Calculated properties

At the transition-state theory on optB88-vdW//r2SCAN+rVV10 level, the reaction Hf(NMe2)4 → C8H23HfN4* + H* (by C-H scission; Hf(NMe2)4 = tetrakis(dimethylamido)hafnium) at a full inhibitor layer of butanethiol (bound by BuSH → C4H9S* + ½ H2; 6.1 per nm²), less one molecule per cell, on clean (110) surface of tungsten (A = 1.48 nm², P = 10 Pa) (remark: not checked against measurements; a higher saddle may lie on the way; a product has no bond to the surface, and might desorb; an unconfirmed saddle; the reference layer relaxed to a lower form; with estimated vibrations) shows a log10 of the reverse rate constant in s⁻¹ (250 °C) of -4.7.

At the transition-state theory on rev-vdW-DF2//r2SCAN+rVV10 level, the reaction C8H17S* + H2 → OctSH + H* at a full inhibitor layer of 1-octanethiol (bound by OctSH → C8H17S* + ½ H2; 6.1 per nm²) on bare Cu(111) (1.48 nm² cell, gas at 10 Pa) (remark: r2SCAN+rVV10 missed its lab check on layers' densities and losses; a higher saddle may lie on the way) shows a log10 of the reverse rate constant in s⁻¹ (250 °C) of 10.3 and a log10 of the reaction probability per collision (250 °C) of -15.3.

According to transition-state theory on rev-vdW-DF2//r2SCAN+rVV10, the reaction O-H* + MoCl5 → O-MoCl4* + HCl on hydroxylated rutile-type SnO₂(110) with 4.7 μ1-OH and 4.7 μ2-OH per nm² (A = 1.29 nm², P = 10 Pa) (remark: this method missed its lab check on sticking probabilities; other bonds change too; sensitive to the slab's thickness; the saddle may be that of another motion) has a log10 of the reverse rate constant in s⁻¹ (250 °C) of 9.8 and a log10 of the reaction probability per collision (250 °C) of 0.0.

According to transition-state theory on rev-vdW-DF2//r2SCAN+rVV10, the reaction MoCl5 → MoCl4* + Cl* at a full inhibitor layer of acetylacetone (enol) (bound by Hacac + OH* → C5H7O2* + H2O; 3.3 per nm²), less one molecule per cell, on non-crystalline HfO₂ with 6.7 surface OH groups per square nanometer (A = 1.19 nm², P = 10 Pa) (remark: not checked against measurements; from a constrained structure, not a true saddle; one patch of a glass that a learned potential made; other bonds change too; the inhibitors move aside, over an unknown barrier; the top may be a constrained point on the way into the layer; with estimated vibrations) has a log10 of the reverse rate constant in s⁻¹ (400 °C) of 5.2.

At the transition-state theory on HSE06-D3(BJ)//r2SCAN+rVV10 level, the reaction O-H* + Ru(cymene)(chd) → O-Ru(cymene)(chd·H)* (Ru(cymene)(chd) = (1,3-cyclohexadiene)(p-cymene)ruthenium) on amorphous Ta2O5 with 4.7 OH per nm² (1.27 nm² cell, gas at 10 Pa) (remark: r2SCAN+rVV10 missed its lab check on sticking probabilities; a lower path may exist; one patch of a glass that a learned potential made; other bonds change too; the slab has a lower form) shows a log10 of the reverse rate constant in s⁻¹ (250 °C) of 9.8.

At the transition-state theory on ωB97M-V//r2SCAN+rVV10 level, the reaction O-H* + MoO2Cl2 → O-MoO2Cl* + HCl at a full inhibitor layer of pinacolborane (bound by HBpin + H* → BC6H12O2* + H2; 2.7 per nm²), less one molecule per cell, on non-crystalline Al₂O₃ with 7.2 surface OH groups per square nanometer (A = 1.11 nm², P = 10 Pa) (remark: not checked against measurements; one patch of a glass that a learned potential made; other bonds change too; the slab has a lower form; with estimated vibrations) shows a log10 of the reverse rate constant in s⁻¹ (400 °C) of 4.9, a Arrhenius activation energy of desorption of the gaseous product (400 °C) of 0.71 eV and a log10 of the rate constant of desorption of the gaseous product in s⁻¹ (400 °C) of 10.8.

At the transition-state theory on ωB97M-V//r2SCAN+rVV10 level, the reaction Ru(CO)3(tmm·H)* + H2 → Ru(CO)2(tmm·H)(H2)* + CO on amorphous MoO3 with 4.1 OH per nm² (a model of molybdenum's native oxide), carrying the product of O-H* + Ru(tmm)(CO)3 → O-Ru(CO)3(tmm·H)* (A = 1.46 nm², P = 10 Pa) (remark: not checked against measurements; one patch of a glass that a learned potential made; the ligand could probably leave far faster unaided; with estimated vibrations) shows a log10 of the reverse rate constant in s⁻¹ (250 °C) of 7.2.

According to transition-state theory on optB88-vdW//r2SCAN+rVV10, the reaction Ru(cymene)(chd) → C16H21Ru* + H* (by C-H scission; Ru(cymene)(chd) = (1,3-cyclohexadiene)(p-cymene)ruthenium) on clean (110) surface of molybdenum (A = 1.12 nm², P = 10 Pa) (remark: r2SCAN+rVV10 missed its lab check on sticking probabilities; crowded by its periodic images) has a log10 of the reverse rate constant in s⁻¹ (250 °C) of 10.2 and a log10 of the reaction probability per collision (250 °C) of 0.0.

According to transition-state theory on r2SCAN+rVV10, the reaction Hf(MeCp)2Me2 → HfC7H10* + C6H7* + CH3* (in which further bonds part too; Hf(MeCp)2Me2 = dimethylbis(methylcyclopentadienyl)hafnium) on clean (0001) surface of ruthenium (A = 1.57 nm², P = 10 Pa) (remark: this method missed its lab check on sticking probabilities; a higher saddle may lie on the way; a lower path may exist; other bonds change too; the saddle may be that of another motion) has a log10 of the reverse rate constant in s⁻¹ (250 °C) of -1.2 and a log10 of the reaction probability per collision (250 °C) of 0.0.

At the transition-state theory on rev-vdW-DF2//r2SCAN+rVV10 level, the reaction MoO2Cl2 → MoO2Cl* + Cl* at a full inhibitor layer of aniline (bound by aniline + OH* → C6H6N* + H2O; 3.6 per nm²), less one molecule per cell, on Co native oxide surface model: wurtzite CoO(0001), 5.7 OH/nm², all bridging (A = 1.40 nm², P = 10 Pa) (remark: not checked against measurements; from a constrained structure, not a true saddle; its electronic state is in doubt; other bonds change too; the constraint may raise the top; this method nearly closes the oxide's gap; with estimated vibrations) shows a log10 of the reverse rate constant in s⁻¹ (400 °C) of 5.2.

At the transition-state theory on rev-vdW-DF2//r2SCAN+rVV10 level, the reaction Ru(tmm)(CO)3 → RuC7H6O3* (in which the surface's O-H bond parts; Ru(tmm)(CO)3 = tricarbonyl(trimethylenemethane)ruthenium) at a full inhibitor layer of (dimethylamino)trimethylsilane (bound by SiMe3(NMe2) + H* → SiC3H9* + C2H7N; 2.8 per nm²), less one molecule per cell, on hydroxylated (0001) face of hexagonal wurtzite ZnO with OH in bridging positions at 5.6 groups per nm² (A = 1.44 nm², P = 10 Pa) (remark: not checked against measurements; other bonds change too; the polar slab has an unscreened field; with estimated vibrations) shows a log10 of the reverse rate constant in s⁻¹ (250 °C) of 5.1.

According to transition-state theory on rev-vdW-DF2//r2SCAN+rVV10, the reaction Ru(tmm)(CO)3 → Ru(tmm)(CO)2* + CO* (Ru(tmm)(CO)3 = tricarbonyl(trimethylenemethane)ruthenium) at a full inhibitor layer of dichlorodimethylsilane (bound by SiMe2Cl2 → SiC2H6Cl* + Cl*; 1.7 per nm²), less one molecule per cell, on pristine (100) surface of TiN (A = 1.78 nm², P = 10 Pa) (remark: not checked against measurements; from a constrained structure, not a true saddle; with estimated vibrations) has a log10 of the reverse rate constant in s⁻¹ (250 °C) of 9.8.

According to transition-state theory on r2SCAN+rVV10, the reaction MoCl5 → MoCl4* + Cl* on bare β-Mo2N(001) (A = 1.44 nm², P = 10 Pa) (remark: this method missed its lab check on sticking probabilities; its electronic state is in doubt; r2SCAN+rVV10's magnetism here may be an artefact; the slab has a lower form) has a log10 of the reverse rate constant in s⁻¹ (250 °C) of 4.6.

At the transition-state theory on rev-vdW-DF2//r2SCAN+rVV10 level, the reaction Ru(EtCp)2 → C14H17Ru* + H* (by C-H scission; Ru(EtCp)2 = bis(ethylcyclopentadienyl)ruthenium) on clean (110) surface of tantalum (A = 1.23 nm², P = 10 Pa) (remark: this method missed its lab check on sticking probabilities; with estimated vibrations) shows a log10 of the reverse rate constant in s⁻¹ (250 °C) of 3.5 and a log10 of the reaction probability per collision (250 °C) of 0.0.

At the transition-state theory on r2SCAN+rVV10 level, the reaction Cl* + HfCp(NMe2)3 → NMe2* + Hf(C5H5)Cl(NMe2)2 (HfCp(NMe2)3 = (cyclopentadienyl)tris(dimethylamido)hafnium) on Si(100)-2×1:Cl, with a single Cl on every dimer atom (A = 1.18 nm², P = 10 Pa) (remark: this method missed its lab check on sticking probabilities; a lower path may exist) shows a log10 of the reverse rate constant in s⁻¹ (250 °C) of -8.1 and a log10 of the reaction probability per collision (250 °C) of -15.7.

According to transition-state theory on optB88-vdW//r2SCAN+rVV10, the reaction Ru(dmpd)* + H2 → RuH* + Hdmpd on Cu2O(100) with 5.6 bridging OH per nm² (a model of copper's native oxide), carrying the product of O-H* + Ru(dmpd)2 → O-Ru(dmpd)* + Hdmpd (1.43 nm² cell, gas at 10 Pa) (remark: not checked against measurements; a spin crossing wasn't calculated; the precursor's own reaction is doubtful; the reference surface relaxed to a lower form) has a log10 of the reverse rate constant in s⁻¹ (250 °C) of 11.5.

At the transition-state theory on r2SCAN+rVV10 level, the reaction C4H10O3P* → C4H10O2P* + O* at a full inhibitor layer of butylphosphonic acid (bound by BuPO3H2 → PC4H10O3* + ½ H2; 5.4 per nm²) on clean (0001) surface of cobalt (simulation cell cross-section 1.47 nm²) (remark: this method missed its lab check on layers' densities and losses; the products may lie far above their lowest places; with estimated vibrations) shows a log10 of the reverse rate constant in s⁻¹ (250 °C) of 9.8.

At the transition-state theory on optB88-vdW//r2SCAN+rVV10 level, the reaction Hf(NMe2)4 → C8H23HfN4* + H* (by C-H scission, on the surface's metal atoms; Hf(NMe2)4 = tetrakis(dimethylamido)hafnium) at a full inhibitor layer of aniline (bound by aniline → C6H6N* + ½ H2; 3.9 per nm²) on uncovered cubic TaN(100) in a distorted form (A = 1.54 nm², P = 10 Pa) (remark: not checked against measurements; a product has no bond to the surface, and might desorb; from a constrained structure, not a true saddle; its electronic state is in doubt; the ideal slab's distortion is peculiar to this cell; with estimated vibrations) shows a log10 of the reverse rate constant in s⁻¹ (250 °C) of -7.1.

According to transition-state theory on rev-vdW-DF2//r2SCAN+rVV10, the reaction Ru(PhEt)* + H2 → Ru(PhEt)(H2) (which leaves the surface, with the co-reactant's H-H bond parted) on amorphous Si3N4 with 4.3 NH2 and 4.3 NH per nm², carrying the product of Ru(PhEt)(Et-chd) → Ru(PhEt)* + Et-chd (A = 1.16 nm², P = 10 Pa) (remark: not checked against measurements; a higher saddle may lie on the way; a lower path may exist; a spin crossing wasn't calculated; an upper limit; its edge-sharing tetrahedra may be unusually reactive; its electronic state is in doubt; one patch of a glass that a learned potential made; the precursor's own reaction is doubtful; the reference surface relaxed to a lower form; the slab has a lower form; the surface rearranged as it relaxed) has a log10 of the reverse rate constant in s⁻¹ (250 °C) of 7.4 and a log10 of the reaction probability per collision (250 °C) of -5.5.

At the transition-state theory on optB88-vdW//r2SCAN+rVV10 level, the reaction O-H* + NiCp2 → O-Ni(C5H5)* + CpH (NiCp2 = bis(cyclopentadienyl)nickel) on methylated amorphous SiO2 (a model of SiOCH), with 2.8 Si-CH3 and 1.4 OH per nm² (1.45 nm² cell, gas at 10 Pa) (remark: r2SCAN+rVV10 missed its lab check on sticking probabilities; its electronic state is in doubt; one patch of a glass that a learned potential made; the slab may have a lower form) shows a log10 of the reverse rate constant in s⁻¹ (250 °C) of 8.4.

At the transition-state theory on r2SCAN+rVV10 level, the reaction Ru(EtCp)2 → C14H17Ru* + H* (by C-H scission, on the surface's metal atoms; Ru(EtCp)2 = bis(ethylcyclopentadienyl)ruthenium) on bare tetragonal W₂N(001), β-Mo₂N-type (A = 1.46 nm², P = 10 Pa) (remark: this method missed its lab check on sticking probabilities; crowded by its periodic images; its electronic state is in doubt; the slab has a lower form) shows a log10 of the reverse rate constant in s⁻¹ (250 °C) of 6.0.

According to transition-state theory on optB88-vdW//r2SCAN+rVV10, the reaction [C2H5O]* + MoCl5 → Cl* + [C2H5O]MoCl4 at a full inhibitor layer of ethanol (bound by EtOH + OH* → C2H5O* + H2O; 4.5 per nm²) on hydroxylated monoclinic ZrO2(-111), with 4.5 bridging OH per nm² (1.33 nm² cell, gas at 10 Pa) (remark: not checked against measurements; from a constrained structure, not a true saddle; in the adsorbed product the ligand only bridges to the surface; the top may be a constrained point on the way into the layer; with estimated vibrations) has a log10 of the reverse rate constant in s⁻¹ (400 °C) of 2.2.